DFT results

LuMo–a-Al2O3 interface | r²SCAN (remark: a learned potential made the glass) | work function of the parted electrode 3.08 eV | unrelaxed work of separation 3.10 J/m²
HfTl on amorphous Al2O3 | r²SCAN (remark: a learned potential made the glass) | work function of the parted electrode 3.79 eV | unrelaxed work of separation 0.879 J/m²
Tc3Si on amorphous Al2O3 | r²SCAN (remark: a learned potential made the glass) | work function of the parted electrode 4.25 eV | unrelaxed work of separation 1.55 J/m²
CrRu on amorphous HfSiO4 | r²SCAN (remark: a learned potential made the glass) | work function of the parted electrode 4.20 eV | unrelaxed work of separation 1.42 J/m²
AgNi–a-HfO2 interface | r²SCAN (remark: a learned potential made the glass) | work function of the parted electrode 4.24 eV | unrelaxed work of separation 0.786 J/m²
AlW–a-ZrO2 interface | r²SCAN (remark: a learned potential made the glass) | work function of the parted electrode 4.17 eV | unrelaxed work of separation 2.29 J/m²
Mn–a-ZrO2 interface | r²SCAN (remark: a learned potential made the glass) | work function of the parted electrode 4.26 eV | unrelaxed work of separation 3.00 J/m²
TaN–a-Al2O3 interface | r²SCAN (remark: a learned potential made the glass) | work function of the parted electrode 3.85 eV | unrelaxed work of separation 2.03 J/m²